Calculated properties

Compound	Symmetry	experiment	Method	Remark	E_f [eV/atom]
θ-Al2Cu	I4/mcm	formation enthalpy -0.139 eV/atom (θ)	PET-OMat-S (machine-learned potential)	-	-0.14
ScBiTe3	No. 160	-	rVV10	-	-0.69
Ta4Co3Ir3Al6	Fmm2	-	PBEsol	-	-0.34
Cu2ZnIn2Se4S	No. 8	-	SG4	doubtful: it includes the strain energy of another functional's geometry	-0.43
HfNb3Pt4Ge4	No. 6	-	r²SCAN	-	-0.69
Rb2CdFCl3	No. 71	-	LDA	doubtful: it includes the strain energy of another functional's geometry	-1.99
MnPd2Ga	I4/mmm	MnPd2Ga (L21, Fm-3m): formation enthalpy -218 kJ/mol	HSE06	doubtful: it includes the strain energy of another functional's geometry	-0.76
MoMn2B4	No. 71	-	BEEF-vdW	doubtful: it includes the strain energy of another functional's geometry	-0.47
CaIr2In7	No. 139	-	r²SCAN	-	-0.35
Ba3Sr2Ca	No. 65	-	HSE06	doubtful: it includes the strain energy of another functional's geometry	0.03
LaSc2Ga2	No. 139	-	r2SCAN+SOC	-	-0.59
Ca4In3	No. 148	-	LDA	doubtful: it includes the strain energy of another functional's geometry	-0.50
Cu3AgGa4O8	No. 166	-	HSE06	-	-1.38
Ag2FeCuAs2O8	No. 81	-	PBEsol	-	-0.85
Ni5Ru3	Amm2	-	MACE-MPA-0 (machine-learned potential)	-	0.12
CoAg3Ti4	C222	-	MACE-MPA-0 (machine-learned potential)	-	0.11
Cr5MnRh6	No. 65	-	SevenNet-l3i5 (machine-learned potential)	not the ground state	-0.13
Ta6Nb6PdPt3	No. 146	-	mBEEF	doubtful: it includes the strain energy of another functional's geometry	-0.42
Cd2HgZn3Te6	No. 157	-	WC	doubtful: it includes the strain energy of another functional's geometry	-0.33
Zn4STeSe2	Pm	-	r²SCAN	doubtful: it includes the strain energy of another functional's geometry	-0.77
In6AlGaAs6P2	No. 139	-	HSE06	doubtful: it includes the strain energy of another functional's geometry	-0.07
Hf3Ti2N5	I4/mmm	-	HSE06	doubtful: it includes the strain energy of another functional's geometry	-1.76
ZrTaCo4	No. 216	-	PET-OMat-S (machine-learned potential)	-	-0.25
TlBr	No. 194	TlBr (Pm-3m): formation enthalpy -41.4 kcal/mol (single crystal, 298 K)	HSE06	-	-0.95
BaCaCdAsBi	Cmc21	-	PBEsol	-	-0.88
MgCd3Te4	No. 8	-	r²SCAN	-	-0.69
In5GaN4Sb2	No. 8	-	PBEsol	-	0.13
SrTa4O11	P6322	-	LDA	doubtful: it includes the strain energy of another functional's geometry	-3.35
Au5Ag2	No. 15	-	TM	doubtful: it includes the strain energy of another functional's geometry	-0.03
Ta2CoIrGe2	Cmm2	-	r²SCAN	-	-0.22
CoPdNi2Si4	Pm	-	SevenNet-0 (machine-learned potential)	-	-0.52
AuNi3In	No. 12	-	SevenNet-0 (machine-learned potential)	-	0.00